Computed values

amorphous InGaZnO4 of low density (5.24 g/cm³), Ga atom (bonded to 4 O; 3.62 Å from the defect) at interstitial H (charge -1; as H on metal; nearest metals Ga at 1.5 Å, Zn at 2.7 Å, Ga at 2.8 Å, Ga at 3.0 Å and In at 3.0 Å) by LAK on r2SCAN geometries (remark: such values missed their lab check; a learned potential made the glass; usually not the lowest form at this charge) -> quadrupole coupling C_Q of ⁷¹Ga 20.4 MHz